{"compound": "beta-tridymite SiO2", "method": "DFT-PBEsol", "remark": "doubtful: it includes the strain energy of another functional's geometry", "formation energy [eV per atom]": -2.87, "experimental value": "SiO2 (alpha, P3121): formation enthalpy -910.94 kJ/mol (298 K)"}
{"compound": "monoclinic ZrO2", "space_group": "No. 14", "system": "(010) surface plane, 7.8 Å film", "method": "DFT-PBE", "ionization potential [eV]": 3.61}
{"compound": "Be4NiSi", "space_group": "F-43m", "system": "Ge substituting for Si, 1 in 8", "method": "WC", "remark": "doubtful", "density of states within about 0.4 eV of the Fermi level [states/eV per atom]": 0.236}
{"compound": "Pd2Ni5", "space_group": "C2/m", "system": "(100) surface, 12.5 Å film", "method": "DFT (LDA)", "density of states within about 0.2 eV of the Fermi level [states/eV per atom]": 1.776, "spin polarisation near the Fermi level [%]": -72.24, "largest spin moment on one atom [μB]": 0.743}